compound  symmetry  case  method  remark  surface energy [J m⁻²]
CoLaSr  Cmcm, orthorhombic  (001) surface plane, 5.9 Å thick layer  HSE  doubtful: it includes the strain energy of another functional's geometry  0.42
BaNa4As2  R-3m, rhombohedral  (11-20) surface plane, 12.5 Å thick layer  GGA-PBEsol  -  0.46
L12 AgPt3  -  (311) surface plane, 5.9 Å thick layer  optB88-vdW  doubtful: it includes the strain energy of another functional's geometry  1.95
Bi2In2CuAg  F222, orthorhombic  (110) surface plane, 4.8 Å thick layer  r²SCAN  -  0.33
Al3Pd4Ti  R-3m, rhombohedral  (11-20) surface plane, 4.3 Å thick layer  r²SCAN  -  1.46
AlPtTa  F-43m, cubic  (110) surface plane, 10.6 Å thick layer  GGA-PBEsol  -  2.59
Al3Ag5  R3m, rhombohedral  (11-20) surface plane, 5.8 Å thick layer  EAM (force field)  -  1.09
NbVO5  P4/nmm  (100) surface, 6.8 Å film  r²SCAN  -  0.64
MoNbO4  I-4m2, tetragonal  (100) surface plane, 7.9 Å thick layer  HSE  doubtful: it includes the strain energy of another functional's geometry  1.17
MoTa  P4mm, tetragonal  (110) surface plane, 9.0 Å thick layer  r²SCAN+SOC  doubtful: it includes the strain energy of another functional's geometry  2.89
Cd2OS  I-42d, tetragonal  (110) surface plane, 5.8 Å thick layer  r²SCAN  -  0.62
Hg2Cd3SeTe4  R3m, rhombohedral  (11-20) surface plane, 9.1 Å thick layer  Stillinger-Weber (force field)  -  0.53
Cd5S4Se  R-3m, rhombohedral  (11-20) surface plane, 7.7 Å thick layer  GGA-PBEsol  -  0.62
NpS  Fm-3m  (110) surface, 9.6 Å film  PBEsol+SOC  -  1.60
Nb3Zr2Hf2N7  C2/m, monoclinic  (100) surface plane, 9.9 Å thick layer  r²SCAN+SOC  doubtful: it includes the strain energy of another functional's geometry  2.12
ZnCdS2  P-4m2, tetragonal  (100) surface plane, 13.8 Å thick layer  Stillinger-Weber (force field)  -  1.02
Al3AgTi2  P3m1, trigonal  (11-20) surface plane, 8.7 Å thick layer  EAM (force field)  -  1.20
Al5Ni4Ru  P4/mmm, tetragonal  (101) surface plane, 11.4 Å thick layer  LDA  doubtful: it includes the strain energy of another functional's geometry  2.69
FeMn2  C2/m, monoclinic  (100) surface plane, 17.3 Å thick layer  GGA-PBEsol  -  3.79
Al2ZnW  I-4m2, tetragonal  (100) surface plane, 7.4 Å thick layer  PET-MAD-S 1.6 (machine-learned potential)  -  2.36
Mg2ZrO4  C2/m  (010) surface, 8.3 Å film  HSE  -  1.50
Zn2HgSSe2  Imm2, orthorhombic  (010) surface plane, 6.1 Å thick layer  r²SCAN  -  0.40
Sn2Pd4Ca3  C2/m, monoclinic  (010) surface plane, 6.8 Å thick layer  r²SCAN  -  1.03
FeTi2  I4/mmm, tetragonal  (101) surface plane, 8.4 Å thick layer  GGA-PBEsol  -  2.48
PbYb  P4/mmm, tetragonal  (110) surface plane, 12.5 Å thick layer  MACE-MPA-0 (machine-learned potential)  -  0.58
Ta10Ge7  P-31m, trigonal  (10-11) surface plane, 8.4 Å thick layer  optB88-vdW  doubtful: it includes the strain energy of another functional's geometry  1.82
GaAl4N5  I-4  (100) surface, 10.4 Å film  rev-vdW-DF2  doubtful: it includes the strain energy of another functional's geometry  4.22
Rb2TeAt6  I4/m, tetragonal  (101) surface plane, 6.7 Å thick layer  PET-MAD-S 1.6+D3(BJ) (machine-learned potential)  doubtful  0.13
TiAg2MgS4  I-4, tetragonal  (100) surface plane, 8.5 Å thick layer  r²SCAN+D3(BJ)-ATM  doubtful: it includes the strain energy of another functional's geometry  0.67
In2Ag2Au3  C2/m, monoclinic  (001) surface plane, 13.2 Å thick layer  SOGGA  doubtful: it includes the strain energy of another functional's geometry  0.99
Mg2HgS3  Fdd2  (010) surface, 6.1 Å film  HSE12  doubtful: it includes the strain energy of another functional's geometry  0.45
IrRh3  Pm-3m  (111) surface, 10.9 Å film  HSE12s  doubtful: it includes the strain energy of another functional's geometry  2.38